Simulation summary

| formula | space group | system | method | remark | result |
|---|---|---|---|---|---|
| tetragonal BO20P5Sr6 | I-4c2 | at T = 300 K | r2SCAN | - | percent of heat-carrying phonon scattering due to four-phonon processes 20 |
| Li4Mn3O7 | P-1 | - | r2SCAN | - | T_MFA 241 K; Weiss constant θ -171 K |
| tetragonal CdMg3Te4 | P-4m2 | - | r2SCAN+rVV10 and r2SCAN | - | m_pol (holes) 1.0 mₑ |
| orthorhombic CsF6IrNi | Imma | Mössbauer hyperfine parameters of 193Ir | r2SCAN | - | quadrupole splitting (QS) at the Ir site 1.82 mm/s; principal EFG component Vzz at the Ir site 11.8 ×10²¹ V/m²; Ir quadrupolar asymmetry parameter ηQ 0.04 |
| Ni6SnTe2 | I4mm | - | r2SCAN with spin–orbit coupling | - | MAE density 0.020 MJ/m³; E_MCA 0.0085 meV per magnetic atom |
| monoclinic InIr2Sr8 | C2/m | Mössbauer hyperfine parameters of 193Ir | r2SCAN | - | quadrupole splitting (QS) at the Ir site 0.68 mm/s; principal EFG component Vzz at the Ir site 4.06 ×10²¹ V/m²; Ir quadrupolar asymmetry parameter ηQ 0.70 |
| tetragonal FeRuTi6 | I4/mmm | - | r2SCAN with spin–orbit coupling | - | MAE density 0.013 MJ/m³; E_MCA 0.010 meV per magnetic atom |
| monoclinic BPt2Rh | Cm | - | r2SCAN | - | Rh quadrupolar asymmetry parameter ηQ 0.14 |
| tetragonal IrNi2Rh9 | P4/mmm | - | r2SCAN | - | principal EFG component Vzz at the Ir site -1.07 ×10²¹ V/m²; Ir quadrupolar asymmetry parameter ηQ 0.00 |
| Sc2ZrZn5 | I4/mmm | - | r2SCAN | - | magnon stiffness constant D 626 meV Å²; exchange stiffness coefficient 0.96 pJ/m |
| tetragonal Al4GaNi15 | P4/mmm | - | r2SCAN with spin–orbit coupling | - | MAE density 0.0040 MJ/m³; E_MCA 0.0004 meV per magnetic atom |
| orthorhombic Ca2Ga4Pt5 | Fmmm | - | r2SCAN | - | fraction of daylight transmitted by a 10-nm-thick film 31 % |
| CsCl-type GdAg | Pm-3m | - | PBEsol | - | electrical resistivity at 300 K 23.0 μΩ-cm |
| orthorhombic Co4Hf3Sc | Pmmm | - | r2SCAN with spin–orbit coupling | - | MAE density 0.070 MJ/m³; E_MCA 0.014 meV per magnetic atom |
| monoclinic O5V2 | C2/m | sulfur incorporated on the oxygen sublattice, 4i site, fractional coordinates 0.15, 0, 0.48, in equilibrium with the competing phases the host would decompose into | r2SCAN+rVV10 with HSE06 band edges | further charges may be stable | formation energy (charge +2, Fermi level at VBM) -0.22 eV |
| P-3m1 Er2O2Se (0001)/F-43m GaN (111)A stack | - | - | r2SCAN+rVV10 | - | ideal work of separation 2.57 J m-2; smallest cross-interface atomic separation 1.91 angstrom; interfacial dipole shift 0.95 eV |